Formula & Theory & Remark & Result \\
\hline
non-crystalline 76.8ZnO-8.1Ga$_{2}$O$_{3}$-15.1WO$_{3}$ (mol%) & r2SCAN+rVV10 & a learned potential made the glass; this method failed its lab check; its conductivities tend to be low & Allen-Feldman thermal conductivity (600 K) 0.760 W/(m K) \\
amorphous Co86Nb14 & r²SCAN & a learned potential made the glass & density 8.915 g/cm³; mean coordination 12.547; mean bond length 2.571 Å; formation energy 0.085 eV/atom \\